First-principles data

Mn_2 supported on single-layer h-BN, lowest form found, unreacted with the surface | HSE06+D3(BJ)//r2SCAN+rVV10 (remark: the same calculation in r2SCAN+rVV10 missed its lab check) | energy per atom to break the cluster up completely into isolated adatoms on the surface: -0.15 eV | binding energy of one atom to the rest of the adsorbed cluster, relative to an isolated adatom (positive if bound): -0.31 eV | per-atom atomisation energy of the adsorbed cluster into gas-phase atoms, leaving the clean slab: 0.16 eV
bare TiN (100) substrate, C atom (bonded to 2 H and 2 C; one of 2 alike) of intact adsorbed trimethyl(pyrrolidino)silane, coverage 0.86 per nm² | RPBE ΔSCF on r2SCAN+rVV10 geometries (remark: not checked against measurements; the hole is probably overscreened in this small cell) | core-level C 1s binding-energy shift (relative to C bonded to 2 H and 2 C in gaseous SiMe3(NC4H8), after adding the adsorbate-free surface's work function): -1.31 eV
m-zirconium dioxide, Pd dopant on a Zr site (Pd_{Zr}), in its lowest form at each charge | DD-r2SCAN (remark: not checked against measurements) | relaxation volume in charge state -2 with the Fermi level at the valence band maximum: 4.5 Å³ | relaxation volume in charge state -2 with the Fermi level at the conduction band minimum: 3.8 Å³ | rate of change of the formation energy with equibiaxial tensile strain in (001), charge -2, Fermi level at the top of the valence band: -191 meV/% | linear coefficient of E_f(ε) for uniaxial stress in the [100] direction, ε > 0 in tension, charge state -2, εF at the VBM: -68 meV/%
low-density a-InGaZnO4 (ρ = 5.24 g/cm³), Zn atom (neighbours O at 1.87, 1.88 and 1.92 Å; nearest metal In at 3.02 Å; 2.2 Å from the defect) at an O vacancy (charge +2; the missing O was bonded to 1 In, 1 Ga and 1 Zn; nearest metals In at 2.2 Å, Zn at 2.2 Å, Ga at 2.8 Å, Zn at 3.1 Å and In at 3.5 Å) | HSE06 ΔSCF on r2SCAN geometries (remark: not checked against measurements; a learned potential made the glass; includes a lasting rearrangement of the glass; without the cell's charged background, about 0.2 eV higher per unit of positive charge) | Zn 2p core-level shift (CLS) from the mean Zn binding energy in the pristine film: 0.82 eV
fluorinated β-Ga2O3(010), with 2.9 terminal F and 8.7 bridging F per nm², etch step *GaF2 + HF(g) → *GaF2-F + H (on 1 F) (HF splitting its H-F bond), at a site with one Ga that starts bonded to F at 1.75, F at 1.99, O at 1.87, O at 1.87 and O at 2.05 Å, 1.37 nm² cell | r2SCAN+rVV10 (remark: the path only exchanges a proton, and ends with the molecule whole; the surface is metastable, as it has a lower form) | bond length d_Ga–F in the product for the bond formed in the reaction: 1.81 angstrom
amorphous In-Zn oxide (In:Zn = 2:1), In atom (with a share of the trapped electrons; neighbours O at 2.13, 2.17, 2.29 and 2.42 Å; nearest metal Zn at 2.65 Å; 2.53 Å from the defect) at interstitial H (charge -1; as a hydroxyl; nearest metals In at 2.5 Å, Zn at 2.6 Å, In at 2.7 Å, In at 2.9 Å and In at 2.9 Å) | HSE06 on r2SCAN geometries (remark: such values missed their lab check, which had only other elements; a learned potential made the glass; it may ionize in a larger cell; metals trap two of the electrons, and in HSE06 such forms are almost never as stable as charge +1; includes a lasting rearrangement of the glass) | ¹¹⁵In nuclear quadrupole coupling constant (C_Q): 322 MHz | asymmetry ηQ of the quadrupole coupling tensor: 0.85
H2O on alpha-cristobalite SiO2(101) bearing 4.9 surface Si-CH3 groups per nm², coverage 0.61 per nm², intact | r2SCAN+rVV10 | substrate deformation energy E_def,sub: 0.04 eV | deformation energy of the adsorbate: 0.01 eV | interaction energy between the deformed adsorbate and the deformed surface: -0.45 eV | Ec^nl contribution to E_ads: -0.12 eV | zero-point energy change upon adsorption (ΔZPE): 0.09 eV | maximum harmonic frequency of the adsorbate: 3799 cm⁻¹
one Co atom on free-standing pristine monolayer 1T-ZrS2, at the transition state for passing through | r2SCAN+rVV10 | d⊥ from the sheet mid-plane: 0.13 angstrom | net atomic charge of Co from Bader analysis: 0.18 e | Hirshfeld spin population of Co, N↑ − N↓: 1.08 Bohr magnetons | total spin magnetic moment: 1 Bohr magnetons | shortest Co-S distance: 2.12 angstrom | shortest Co-Zr distance: 2.36 angstrom
the reaction CH2N* → CH2* + N* on Si-terminated NiSi2(111) | r2SCAN+rVV10//rev-vdW-DF2 (remark: the same calculation in rev-vdW-DF2 missed its lab check) | activation energy from the adsorbed reactant: 1.78 eV
3-atom palladium nucleus on the surface of monolayer WSe2, lowest form found, unreacted with the surface | r2SCAN+rVV10 (remark: this method missed its lab check; this method wrongly makes the bulk metal magnetic) | formation energy per atom relative to the bulk metal: 1.96 eV
RP-structured Ca2HfO4, (001) film at 0% biaxial strain, space group Pbca, the ideal Ruddlesden-Popper cell's axes a ≤ b, single domain at 0 K and fixed strain | DFT (LDA) (remark: not checked against measurements) | mean static relative permittivity: 18.3 | out-of-plane static dielectric constant: 14.1 | static relative permittivity along the a axis: 20.4 | b-axis static k value: 20.4 | static dielectric constant along c: 14.1
a-HfO2 with an OH site density of 6.7 sites/nm², (cyclopentadienyl)tris(dimethylamido)hafnium adsorbed on a full inhibitor layer of butanethiol (bound by BuSH + OH* → C4H9S* + H2O; 3.3 per nm²), less one molecule per cell,, 1.19 nm² cell | transition-state theory on rev-vdW-DF2//r2SCAN+rVV10 (remark: not checked against measurements; one patch of a glass that a learned potential made; with estimated vibrations) | Arrhenius activation energy for molecular desorption (250 °C): 0.63 eV | log10 of the molecular desorption rate constant in s⁻¹ at 150 °C: 11.5 | log10 of the molecular desorption rate constant in s⁻¹ at 250 °C: 13.0
amorphous In-Ga-Zn-O (In:Ga:Zn = 1:3:6), O atom (bonded to 1 In and 3 Zn; 2.87 Å from the defect) at an O vacancy (charge 0; the missing O was bonded to 1 In and 2 Zn; nearest metals Zn at 1.6 Å, Zn at 1.7 Å, In at 1.9 Å, Zn at 3.0 Å and Zn at 3.0 Å) | DFT-r2SCAN (remark: not checked against measurements; a learned potential made the glass; with the core hole its sign may differ) | O 1s binding energy shift in the initial-state approximation, relative to the O mean in the pristine film: 0.36 eV | ΔEB(O 1s, initial state) with respect to the same site in the defect-free cell: 0.06 eV
O-precovered Ru(0001) (0.25 ML, hcp sites, 2×2), C atom (bonded to 2 H and O, and to Ru of the surface) of intact adsorbed HCHO, coverage 0.99 per nm² | r2SCAN+rVV10 | d(C–H): 1.09 angstrom | d(C–O): 1.41 angstrom | C(adsorbate)-Ru(surface) bond distance: 2.13 angstrom | height above the topmost non-hydrogen atom of the adsorbate-free surface: 0.8 angstrom
disilicon dinitride oxide (space group Cmc2_1), Si vacancy (V_{Si}), charge 0 | DFT-r2SCAN (remark: the vacancy's electrons may be shared out unevenly) | Bader effective charge of an individual N atom at a distance of 2.7 Å from the defect center: -2.28 e | Bader effective charge of an individual O atom at a distance of 2.7 Å from the defect center: -1.64 e | Bader effective charge of an individual Si atom at a distance of 2.8 Å from the defect center: 3.11 e | Bader effective charge of an individual N atom at a distance of 2.8 Å from the defect center: -2.29 e | Bader effective charge of an individual Si atom at a distance of 2.9 Å from the defect center: 3.11 e | Bader effective charge of an individual O atom at a distance of 3.0 Å from the defect center: -1.64 e
amorphous oxide of Ga and Zn in the atomic ratio 1:5, defect-free, quenched sample 1 | LAK ΔSCF on r2SCAN geometries (remark: such values missed their lab check; a learned potential made the glass) | change in mean [BE(O 1s) − BE(Ga 2p)] vs. crystalline β-Ga2O3: -0.02 eV | shift in the average binding-energy separation (O 1s minus Zn 2p) with respect to crystalline ZnO: -0.11 eV